Crystal, Space group, Case, Method, Remark, Result
tetragonal CsCuC₂, P4₂/mmc, -, GGA-PBEsol, -, static permittivity 7
rhombohedral NaSc₂NbO₆, R3, -, HSE, -, mean electron mass 2.41 m_e
orthorhombic CsRbAgSb, Ama2, (001) plane strained biaxially by +1.5%, r²SCAN, -, longest distance from Ag to its first shell of neighbours 2.708 Å; strain normal to the (001) plane -0.676 %
rhombohedral Sr₂Sc, R3̄m, -, GGA-PBEsol, without LO-TO splitting, top optical phonon 156 cm-1
HfAgZn2, Fm-3m, -, PET-OMat-S (machine-learned potential), without LO-TO splitting, top optical phonon 175 cm-1
zinc-blende AlAs, F4̄3m, (111) plane strained biaxially by -0.5%, GGA-PBEsol, -, "energy relative to the unstrained cell 0.591 meV/atom; mean in-plane stress, positive in tension -0.804 GPa"
CaO3, Aea2, -, mBJ, -, hole mass (harmonic mean over directions) 2.646 m_e
monoclinic Ag₂Te₂Se, C2/m, shear strain of +1.2% between the [100] and [010] directions, HSE, -, calculated band gap 0.0 eV